DFT results

Compound; System; Theory; Remark; Excess energy over the rutile end members, 0.75 TiO2 + 0.25 SnO2 [meV per formula unit]
rutile TiO2–SnO2 with (101) superlattice ordering; period of 3 + 1 cation planes, relaxed to zero stress; r2SCAN+rVV10; "not checked against measurements; the rutile cell can't hold a distortion that may lower it"; 55.5